Ta₄N₅ in I4/m, no. 87, copper in an interstitial position
functional: DFT-r2SCAN
q_Bader(Cu): 0.71 e
magnetic moment on the Cu atom: 0.0 Bohr magnetons
relaxation volume: 4.8 Å3
minimum Cu-N distance: 2.12 Å

gaseous CHF3⁺, doublet, cation of: trifluoromethane
functional: ωB97X-D3(BJ)
d(C–H): 1.396 Å
distance from the carbon centre to a ligand fluorine atom: 1.275 Å
F-C-F bond angle: 117 deg
F–C–H angle: 100 deg

bare W(110) surface, MoF6 adsorbed on a full inhibitor layer of pyridine (bound by pyridine → C5H4N* + ½ H2; 4.7 per nm²), less one molecule per cell,, cell footprint 1.48 nm²
functional: transition-state theory on optB88-vdW//r2SCAN+rVV10
remark: not checked against measurements; it binds more strongly between the inhibitors; the adsorbed precursor is ionized, so this holds only at about one per cell; with estimated vibrations
activation energy for molecular desorption from the Arrhenius equation at 400 °C: 1.79 eV
log10 of the molecular desorption rate constant in s⁻¹ at 250 °C: -1.9
log10 of the molecular desorption rate constant in s⁻¹ at 400 °C: 2.0
log10 of the molecular desorption rate constant in s⁻¹ at 550 °C: 4.4

2H-MoS₂ in P6₃/mmc, no. 194, erbium-on-molybdenum substitution
functional: r2SCAN+rVV10 with HSE06 band edges
remark: a charge may not be stable; an unsure finite-size correction; this method missed its lab check; 4f levels left out
(3-/2-) defect level above the top of the valence band: 1.42 eV
(3-/2-) defect level below the bottom of the conduction band: 0.06 eV